Within GLLB-SC, MgZnO2 in R3m (+2% biaxial strain in the (0001) plane, other dimensions held) is found to have an electron band mass of 0.32 m₀. Within PBEsol, NaK2OBr in P4/mmm is found to have an electron band mass of 0.34 m₀. Sb2OSSe in C2/m was studied in HSE06+D3(BJ), where its electron band mass equals 0.22 m₀. Within HLE16, KBSiS4 in I-4 is found to have an electron band mass of 1.21 m₀. Within PBEsol, Zn2Ge2P3As in C2 (remark: doubtful) is found to have an electron band mass of 0.22 m₀. Sb2ScAlO6 in R3m was studied in PBEsol, where its electron band mass equals 0.50 m₀. Within PBEsol, GaNaGe in P6_3/mmc is found to have an electron band mass of 0.31 m₀. Within r²SCAN, ZrKO3 in C2/m is found to have an electron band mass of 1.08 m₀. Zn2SbBr in I-42d was studied in r2SCAN+rVV10, where its electron band mass equals 0.13 m₀. Within r2SCAN+D3(BJ), K2HfTeO6 in Fm-3m is found to have an electron band mass of 0.43 m₀. Within r2SCAN+rVV10, Sb8Te5S7 in Pm is found to have an electron band mass of 0.28 m₀. Within optB88-vdW, Ca4BaTe5 in I4/mmm is found to have an electron band mass of 0.30 m₀. Within rVV10, BiAsTa2O8 in P-1 is found to have an electron band mass of 1.37 m₀. GaAl4P2N3 in C2 was studied in LMBJ, where its electron band mass equals 0.38 m₀. Within rev-vdW-DF2, In2RaBr6 in R3 is found to have an electron band mass of 1.00 m₀. ordered ZnS0.8Te0.2 in Imm2 was studied in PBEsol, where its electron band mass equals 0.14 m₀.